MgCd2Te3 (P3m1) by WC (remark: doubtful: it includes the strain energy of another functional's geometry) → formation energy from the elements -0.53 eV per atom
SnPb3SSe2Te (Pmmm) by PET-OMat-S (machine-learned potential) → compression modulus 46 GPa
ZrSn2S6 (P-3m1), Ti substituting for Zr, 1 in 4 by RPBE → computed largest energy gap near the Fermi level 0.671 eV, computed ε(lowest unoccupied) − ε(highest occupied) 0.671 eV
SnSi4C3Ge2 (R3m), (11-20) surface, 7.0 Å film by r²SCAN → DOS within ~0.2 eV of EF 0.177 states/eV per atom
B2 MgAu (Pm-3m), Zn_Au defect, on 1 of 16 sublattice sites by r²SCAN → unit-cell edge length a 3.266 Å, mean dopant–neighbour distance over the 8 closest atoms 2.859 Å, ΔV_atom/V_atom -0.030 %
Ti2Nb3N5 (P-6m2) by LDA → formation energy from the elements -1.69 eV per atom
RhCo (Amm2) by MACE-MPA-0 (machine-learned potential) → isotropic shear modulus μ (Hill approximation) 115.7 GPa, aggregate Young's modulus Y (VRH) 295.8 GPa
MnBi2Se2Te2 (P1) by LDA → largest single-site spin moment (m_max) 4.519 Bohr magnetons